1. pristine Mo(110), surface Mo atom (bonded to 10 Mo, and to O of the adsorbate; level with the adsorbate-free surface's top heavy atom; one of 3 alike) beside intact adsorbed OH, 0.89 nm⁻² coverage: r2SCAN ΔSCF on r2SCAN+rVV10 geometries Fermi-referenced Mo 3d5/2 XPS binding energy calibrated to a single measured peak 227.84 eV, EB(Mo 3d5/2) − EB(substrate Mo 3d5/2) -0.05 eV, Mo 3d5/2 XPS shift due to initial-state effects, measured from the substrate's own peak 0.13 eV, final-state contribution to the Mo 3d5/2 core-level shift relative to the substrate peak -0.18 eV